DFT results

Formula & Symmetry & Case & Method & Remark & Lattice constant a [Å] & Lattice constant c [Å] & Mean distance from the doped site to its 6 nearest neighbours [Å] & Change in volume per atom [%] \\
\hline
hexagonal TaMoS4 & P-6m2 & iron-on-tantalum substitution, 1 in 4 & PBE+D3(BJ) & doubtful & 3.189 & 11.96 & 2.325 & -2.730 \\